Simulation summary

With DFT (PBE), we obtain for RbVO$_{3}$ (rubidium metavanadate) (Pbcm, #57) a volumetric mass density of 3.31 g/cm³, an E$_{compound}$ − E$_{competing}$ phases of -20 meV atom⁻¹ and a cohesive energy E$_{c}$ of 5.47 eV per atom.

Calculations on Co1 La1 Na1 O6 W1 (P2$_{1}$, #4) with r²SCAN+U yield a cell volume per atom of 12.1 Å³ per atom.

With DFT (PBE), we obtain for GdMgCuAu (F-43m) a cell volume per atom of 20.3 Å³ per atom.

With DFT (r2SCAN), we obtain for VCoP2 (P-3m1) (no spin) a ΔH$_{f}$ of -0.67 eV per atom.